ωB97M-V//r2SCAN+rVV10 gives the reaction BH2* + H* → BH* + H2(g) (elimination from an adsorbed fragment; the group's H leaves with the other site's H) at the two atoms of one dimer (Si-BH2 and Si-H) on otherwise H-covered Si(001)-2×1 (2.36 nm² cell) (remark: not checked against measurements) a ΔE<sub>r</sub> at the best site identified, products at infinite separation of 1.77 eV.
HSE06 at r2SCAN's lattice gives the Al<sub>Ga</sub>–H<sub>i</sub> complex in β-Ga<sub>2</sub>O<sub>3</sub> (C2/m) (charge +1, at a 6-fold site of Ga, Cs symmetry, local vibrational mode: the highest of 2, mainly a stretch of O-H) a wave number within the harmonic approximation of 3698 1/cm.
r2SCAN+rVV10 gives a single Ru adatom on Ru(0001) under 1.5% of biaxial tension a shortest distance to an Ru atom at the most stable adsorption site of 2.37 angstrom, a h<sub>ad</sub> at the global-minimum site (zero at the clean surface's outermost atom) of 1.66 angstrom, a Bader charge at the preferred adsorption site of -0.05 e, a magnitude of the adatom's Hirshfeld magnetic moment (spin only) at the lowest-energy site of 0.83 μB and an E<sub>hcp</sub> − E<sub>fcc</sub> of -0.404 eV.
r2SCAN on r2SCAN+rVV10 geometries gives a surface Ru atom (bonded to H, 6 Al and 4 Ru; 0.1 Å above the adsorbate-free surface's top heavy atom; one of 2 alike) beside intact adsorbed SiMe3(NHSiMe3) on bare RuAl(110) (coverage 1.00 per nm²) (remark: at best metastable, as a reacted form is lower) a Bader effective charge of ruthenium in the ground state of -1.72 e, an atoms-in-molecules (AIM) charge on Ru with the core vacancy present and its charge counted of -1.55 e and a range (max − min) of Ru 3d5/2 shifts over like atoms in the initial-state approximation of 0.06 eV.
ωB97M-V//ωB97X-D3(BJ) gives gaseous V(O)Me⁻ (quartet, anion of: methyloxovanadium) (remark: the doublet is spin-contaminated, so the true gap may differ much) a relative electronic energy of the doublet state (quartet = 0) of 0.26 eV.
HSE06 on r2SCAN geometries predicts that a Zn atom (bonded to 4 O; 3.44 Å from the defect) at an O vacancy (charge 0; the missing O was bonded to 2 In and 1 Zn; nearest metals In at 1.7 Å, Zn at 1.7 Å, In at 1.8 Å, Zn at 3.4 Å and Zn at 3.5 Å) in a-InZnO (In:Zn = 1:1) (remark: such values missed their lab check; a learned potential made the glass) has a C_Q(⁶⁷Zn) of 21.2 MHz.
PBEsol at r2SCAN's lattice predicts that N<sub>Si</sub> in β-Si<sub>3</sub>N<sub>4</sub> (charge -3, C1 symmetry, local vibrational mode: the only one found about its light atoms, in a phonon gap) (remark: its lab check passed, but had no case like this; further local modes may be missing; may lie within the host's longitudinal optical band) has a wave number within the harmonic approximation of 774 1/cm.
harmonic transition-state theory on r2SCAN+rVV10//rev-vdW-DF2 gives the reaction Rh(CH2CHCH2)(CO)* → Rh(CH2CHCH2)* + CO* on Si-terminated MnP-type RhSi(011) (axes b < a < c) (remark: the same calculation in rev-vdW-DF2 missed its lab check on barriers; only an estimate, as no saddle converged) a log10 of the rate constant of the forward reaction in s⁻¹ at 200 °C of -4.5, a log10 of the rate constant of the forward reaction in s⁻¹ at 300 °C of -1.5, a log10 of the rate constant of the forward reaction in s⁻¹ at 400 °C of 0.5 and a log10 k<sub>b</sub> (s⁻¹ per site, unit coverages) at 300 °C of 2.9.
ωB97X-D3(BJ) predicts that gaseous APTES⁺ (doublet, cation of: (3-aminopropyl)triethoxysilane) has a Hirshfeld (stockholder) charge of each CH<sub>3</sub> group of 0.05 e, a Hirshfeld spin population on the NH<sub>2</sub> group of 0.74, a lowest CH<sub>2</sub> group spin population (Hirshfeld) of 0.00, a highest Hirshfeld spin population among the CH<sub>2</sub> groups of 0.10, a Hirshfeld spin population on the Si atom of 0.00 and a least positive Hirshfeld spin population of any oxygen atom of 0.00.
r2SCAN ΔSCF on r2SCAN+rVV10 geometries predicts that a C atom (in C4H12N, which has no bond to the surface; bonded to 3 H and C; one of 3 alike) of reacted tBuNH2 (turned into C4H12N (with H from the slab, with no bond to the surface)) on a-SiO<sub>2</sub> with OH coverage of 4.1 nm⁻² (θ = 0.69 nm⁻²) (remark: its lab check passed, but had no case like this; one small patch, and a learned potential made the glass; the surface is metastable, as it has a lower form; other products may be lower) has an E<sub>B</sub>(C 1s) (adsorbate-free surface E<sub>vac</sub> = 0, calibrated to one experimental line) of 290.75 eV.
r²SCAN predicts that an O atom (neighbours Zn at 1.92 Å (which has 4 O), Zn at 2.01 Å (3 O), Zn at 2.07 Å (4 O), Zn at 2.13 Å (4 O); 2.49 Å from the defect) at an O vacancy (charge 0; the missing O was bonded to 1 In and 3 Zn; nearest metals In at 1.6 Å, Zn at 1.8 Å, Zn at 2.3 Å, Zn at 2.4 Å and Ga at 3.6 Å) in amorphous multicomponent oxide with In, Ga and Zn cations in a mole ratio of 1:1:2 (remark: not checked against measurements; a learned potential made the glass; with the core hole its sign may differ) has an O 1s BE shift (initial state only) vs. mean O BE of the defect-free film of 0.66 eV and an initial-state ΔBE(O 1s) vs. the same atom without the defect of 0.67 eV.
B2GP-PLYP-D3(BJ)//ωB97X-D3(BJ) predicts that the gas-phase dissociative ionization e⁻ + SeCl(OMe) → SeCl⁺ + OCH3 + 2 e⁻ (remark: not checked against measurements) has a thermodynamic energy threshold E<sub>thr</sub> at 0 K of 11.59 eV.
r²SCAN gives interstitial O in InGaZnO4 (P2/m) (with its cations ordered, in its lowest form at each charge) (remark: not checked against measurements) a defect relaxation volume in charge state +1 at E<sub>F</sub> = E<sub>VBM</sub> of 13.4 Å3 and an Ω<sub>rel</sub> for q = +1 with E<sub>F</sub> at the conduction-band minimum of 16.5 Å3.
binary-encounter-Bethe (BEB) theory on Hartree-Fock orbitals with an ωB97M-V threshold predicts that gaseous VF4 (name: vanadium tetrafluoride) (remark: not checked against measurements; its ionization threshold is unsure; Hartree-Fock's electronic state may differ from DFT's; a structure keeps a stray imaginary mode) has a total cross section for ionization by electron impact at 12 eV of 0.0147 Å², a total cross section for ionization by electron impact at 15 eV of 0.0736 Å², a total cross section for ionization by electron impact at 20 eV of 0.332 Å², a total cross section for ionization by electron impact at 30 eV of 2.22 Å², a total cross section for ionization by electron impact at 50 eV of 4.45 Å² and a total cross section for ionization by electron impact at 70 eV of 5.53 Å².
LAK + Landauer transport predicts that the Σ31 (651)[-111] symmetric tilt grain boundary in bcc Nb (remark: the same calculation in r2SCAN missed its lab check; may depend on the cell's size) has an areal resistance of 0.500 fΩ m², an average electron reflection coefficient of 48.0 % and a Landauer conductance per unit cross-sectional area of 0.9600 ×10¹⁵ S/m².
GGA-PBEsol predicts that amorphous solid IrAl (generated by melt quenching) (remark: a learned potential made the glass) has a DOS at the Fermi level of 0.44 states/(eV atom) and an energy above the Pm-3m crystal of 0.396 eV/atom.
PBEsol ΔSCF on r2SCAN+rVV10 geometries gives a C atom (bonded to H, 2 C and Co; one of 5 alike) of intact adsorbed CoCp(CO)2 on non-crystalline Al<sub>2</sub>O<sub>3</sub> carrying 7.2 fluorine atoms per nm² of surface (θ = 0.90 nm⁻²) (remark: its lab check passed, but had no case like this; one small patch, and a learned potential made the glass; the surface is metastable, as it has a lower form; a bond of the surface opens) an E<sub>B</sub>(C 1s) (adsorbate-free surface E<sub>vac</sub> = 0, calibrated to one experimental line) of 291.17 eV.
transition-state theory on r2SCAN+rVV10 gives the reaction [C2H5S]* + Hf(NMe2)4 → NMe2* + [C2H5S]Hf(NMe2)3 (Hf(NMe2)4 = tetrakis(dimethylamido)hafnium) at a full inhibitor layer of ethanethiol (bound by EtSH + OH* → C2H5S* + H2O; 3.3 per nm²) on amorphous HfO2 with 6.7 OH per nm² (1.19 nm² cell, gas at 10 Pa) (remark: not checked against measurements; from a constrained structure, not a true saddle; in the adsorbed product the ligand only bridges to the surface; one patch of a glass that a learned potential made; the products lie above the transition state; with estimated vibrations) a log10 of the reverse rate constant in s⁻¹ at 250 °C of 7.6.
RPBE on r2SCAN+rVV10 geometries predicts that one Hf atom on free-standing monolayer 1H-MoS2 with a 21.8° tilt boundary of pentagons and heptagons, with Mo-Mo bonds (remark: the same calculation in r2SCAN+rVV10 missed its lab check) has a binding energy at the most stable site, relative to the free atom (positive = bound) of 5.74 eV, a transition-state energy for penetration relative to the free atom of -4.01 eV, a most favourable site energy, adatom on the perfect sheet taken as zero of -3.81 eV and a ΔE<sub>TS</sub> for passing through the sheet (ref. adatom on pristine sheet) of -2.07 eV.
RPBE on r2SCAN geometries predicts that vacancy-mediated magnesium diffusion in nickel silicide (NiSi) (Pnma) (replacing silicon, paired with a silicon vacancy, b the shortest and c the longest axis) (remark: not checked against measurements; an upper bound; activation energies built on it missed their lab check) has a migration barrier E<sub>m</sub> (∥ [010]) of 1.33 eV, an upper bound on the 3D migration barrier of 1.59 eV and an energy of the highest solute–vacancy exchange transition state above the lowest-energy solute–vacancy pair of 0.26 eV.
ωB97M-V//ωB97X-D3(BJ) gives the gas-phase dissociation SiCl3(StBu)⁺ → SiCl3 + StBu⁺ (rearranged) (remark: not checked against measurements) a ΔE of dissociation at 0 K of 1.09 eV.
r2SCAN+rVV10 predicts that the reaction H2O(g) → O(surface) + H2(g) on initially bare Al(111), after adsorbing 21.8 O per nm² (0.83 nm² cell) (remark: this method missed its lab check; a rebuilt layer, which a real surface needn't reach) has an average reaction energy from zero to this coverage of -2.67 eV.
r2SCAN-D4//ωB97X-D3(BJ) gives the SiBr<sub>2</sub>I + F channel of gas-phase SiFBr<sub>2</sub>I dissociation (remark: not checked against measurements) a bond dissociation energy at 0 K of 6.14 eV.
PBEsol + defect scattering theory predicts that ruthenium silicide (RuSi) (Pm-3m) (remark: not checked against measurements; may not be converged with the cell's size) has a residual resistivity per at.% excess Ru in the dilute limit, with Si vacancies as the compensating defect of 16.7 uOhm cm and a residual resistivity per at.% excess Si in the dilute limit, with Ru vacancies as the compensating defect of 7.74 uOhm cm.
ωB97X-D3(BJ) predicts that gaseous BMe2(OSiMe3)⁺ (doublet, cation of: dimethyl(trimethylsiloxy)borane) has a shortest B–C bond length (central atom to ligand) of 1.607 angstrom, a longest B(center)–C(ligand) distance of 1.718 angstrom, an interatomic distance d(B-O) of 1.269 angstrom, a C–B–C angle of 109 °, a smallest angle between B–C and B–O bonds at the same B atom of 120 ° and a largest ∠C–B–O of 132 °.
HISS gives oxygen vacancy in amorphous In–Ga–Zn–O (In:Ga:Zn = 1:3:6) (154-atom cell, configuration 3) (remark: a learned potential made the glass; not checked against measurements; the highest saddle's energy is only estimated) a long-range migration barrier from the lowest-energy site, charge state +2 of 1.74 eV.
r2SCAN+SOC + Boltzmann transport with a constant mean free path gives Y3Pd2 (R-3) (r2SCAN structure) (remark: the same calculation in r2SCAN missed its lab check; a lower, magnetic state may exist) a 295 K ordinary Hall coeff. (low field, B along a, − for electrons, + for holes) of -0.562 ×10⁻¹⁰ m³/C, an ordinary Hall coefficient R<sub>0</sub> in the low-field limit (T = 295 K, H ∥ c, negative for electrons) of 0.663 ×10⁻¹⁰ m³/C and a direction-averaged ordinary low-field Hall coefficient R<sub>H</sub> at 295 K (negative for electrons) of -0.154 ×10⁻¹⁰ m³/C.
r2SCAN-D4//ωB97X-D3(BJ) predicts that the gas-phase dissociative ionization e⁻ + n-C3F7OCH3 → CH3OCFCF2CF3⁺ + F + 2 e⁻ (parent molecule: heptafluoropropyl methyl ether) has a thermodynamic energy threshold E<sub>thr</sub> at 0 K of 12.51 eV.
B2GP-PLYP-D3(BJ)//ωB97X-D3(BJ) gives the gas-phase dissociative ionization e⁻ + iPr-fmd → (CH3)2CHNCNCH(CH3)2 + H⁺ + 2 e⁻ (parent molecule: the neutral radical of the N,N'-diisopropylformamidinato ligand) (remark: not checked against measurements) a thermodynamic energy threshold E<sub>thr</sub> at 0 K of 14.79 eV.
binary-encounter-Bethe (BEB) theory on Hartree-Fock orbitals with an ωB97M-V threshold gives gaseous SiF2(OH) (name: difluoro(hydroxo)silicon) (remark: not checked against measurements) a peak total electron-impact ionisation cross-section of 5.85 Å² and an electron ionization (EI) cross-section peak energy of 104 eV.
HSE06-D3(BJ)//r2SCAN+rVV10 predicts that the reaction N-H* + N-AlEt2* → (N)2AlEt* + C2H6 (later ligand exchange; following N-H* + AlEt3 → N-AlEt2* + C2H6; the grafted Al is bonded to one N and one NH2 of the surface) on AlN(10-10) fully covered by NH<sub>2</sub> on the top Al sites and H on the top N sites, one per site (slab model with a 0.93 nm² lateral cell) (remark: not checked against measurements) has an E<sub>rxn</sub> to fully separated products of 0.81 eV, a ΔE<sub>r</sub> at the best site identified, products at infinite separation of 0.21 eV, a reaction energy with products still adsorbed of 0.56 eV and a product desorption energy of 0.25 eV.
r2SCAN+rVV10 gives a Cl atom (bonded to Ti of the surface; one of 2 alike) of reacted Cl2 (split into 2 × Cl (on Ti)) on clean (100)-oriented TiN surface (θ = 0.86 nm⁻²) (remark: other products may be lower) a Cl(adsorbate)-Ti(surface) bond distance of 2.31 angstrom and a height z (z = 0 at the top heavy atom of the adsorbate-free surface) of 2.4 angstrom.